With r²SCAN molecular dynamics, we obtain for the recoil ejection of N from the surface of initially bare cubic TaN(100), then modified (added O: 5.2 per nm²) (N atom 0.81 Å below the topmost atom, with 3 N-Ta bonds to the surface, 10.39 eV recoil along the outward surface normal, 0.77 nm² cell, 0 K, single trajectory) a restoring force on the nitrogen atom at t = 57.82 fs of 0.34 eV/Å and a restoring force on the nitrogen atom at t = 73.14 fs of 0.13 eV/Å.